Calculated properties

InAlTe3 [No. 221]; r²SCAN (remark: doubtful); mean density of states in a window of roughly ±0.2 eV centred on E_F 0.555 states/eV per atom
In3S4 [No. 65], uniaxial [010] strain of -2%; PBEsol; mean density of states in a window of roughly ±0.2 eV centred on E_F 0.136 states/eV per atom; longitudinal stress in uniaxial tension (+) or compression (−) -2.315 GPa
NpPd5Al2 [No. 139]; optB86b-vdW (remark: not the ground state); mean density of states in a window of roughly ±0.2 eV centred on E_F 0.894 states/eV per atom; spin polarization near the Fermi level 74.49 %; largest on-site spin moment 3.464 Bohr magnetons
SbTeO [No. 139]; PBEsol; mean density of states in a window of roughly ±0.2 eV centred on E_F 0.196 states/eV per atom
Sc2BC2 [No. 139], (001) biaxial strain, ε = +1.5%; AM05; mean density of states in a window of roughly ±0.2 eV centred on E_F 0.378 states/eV per atom
HfMn2Sb2 [No. 139]; LDA; mean density of states in a window of roughly ±0.2 eV centred on E_F 0.876 states/eV per atom; spin polarization near the Fermi level 1.29 %; largest on-site spin moment 2.375 Bohr magnetons
HfCuPb [P63/mmc]; r²SCAN-L (remark: doubtful); mean density of states in a window of roughly ±0.2 eV centred on E_F 0.365 states/eV per atom
HfPt3 [No. 221], lattice fixed to that of CrPt3; HSE12s; mean density of states in a window of roughly ±0.2 eV centred on E_F 0.047 states/eV per atom; shear modulus (VRH average) 165.0 GPa; VRH Young's modulus 429.0 GPa; c11 522.2 GPa; c12 275.9 GPa; c44 200.7 GPa